P63/mmc Ti2AlC(0001) on P42/mnm MoO2(101)
functional: r²SCAN+rVV10
interfacial work of separation: 4.14 J/m²
shortest nearest-neighbour distance across the interface: 1.93 Å

P-4m2 InGaSb2(100) [zincblende (110)] on P42/mnm NiF2(100)
functional: r²SCAN+rVV10
interfacial work of separation: 0.712 J/m²
shortest nearest-neighbour distance across the interface: 2.09 Å
interface dipole barrier: -0.986 eV

P63/mmc Mg(0001) on Pm-3m FeCo(110), fit 2
functional: r²SCAN+rVV10
interfacial work of separation: 2.62 J/m²
shortest nearest-neighbour distance across the interface: 2.50 Å
junction contact potential: -1.18 eV

hexagonal Zn(0001) grown on hexagonal Ru(0001)
functional: r²SCAN+rVV10
interfacial work of separation: 4.09 J/m²
shortest nearest-neighbour distance across the interface: 2.66 Å
junction contact potential: -0.721 eV

orthorhombic Zr₃AlN(021) grown on cubic TiN(100)
functional: r²SCAN+rVV10
interfacial work of separation: 2.71 J/m²
shortest nearest-neighbour distance across the interface: 2.05 Å
junction contact potential: 1.24 eV

rhombohedral NaYS₂(101̄4) grown on trigonal Mg₃Sb₂(0001), lattice match 3
functional: r²SCAN+rVV10
interfacial work of separation: 0.847 J/m²
shortest nearest-neighbour distance across the interface: 2.50 Å
interface dipole barrier: -0.460 eV

cubic BaZrO₃(100) grown on orthorhombic InBr(010)
functional: r²SCAN+rVV10
interfacial work of separation: 0.564 J/m²
shortest nearest-neighbour distance across the interface: 2.45 Å
interface dipole barrier: -0.483 eV

body-centered cubic Li(111) grown on orthorhombic Ni₃B(010)
functional: r²SCAN+rVV10
interfacial work of separation: 3.06 J/m²
shortest nearest-neighbour distance across the interface: 2.31 Å
junction contact potential: -1.53 eV

I4/mcm Fe2B(001) on Pm-3m TbZn(100)
functional: r²SCAN+rVV10
interfacial work of separation: 4.35 J/m²
shortest nearest-neighbour distance across the interface: 2.75 Å
junction contact potential: 2.29 eV

α-Al(111) grown on tetragonal TiSb₂(112)
functional: r²SCAN+rVV10
interfacial work of separation: 1.46 J/m²
shortest nearest-neighbour distance across the interface: 2.78 Å
junction contact potential: -0.497 eV

cubic NbN(100) grown on tetragonal ZnGa₂Te₄(001)
functional: r²SCAN+rVV10
remark: this method failed a lab check: work of separation
interfacial work of separation: 1.32 J/m²

α-Al(100) grown on tetragonal CoGa₃(001), lattice match 3
functional: r²SCAN+rVV10
interfacial work of separation: 2.75 J/m²
shortest nearest-neighbour distance across the interface: 2.35 Å
junction contact potential: -0.184 eV